Computed values

CsI, (110)-oriented slab, film thickness ~11 Å by DFT-PBE -> computed bandgap energy 3.47 eV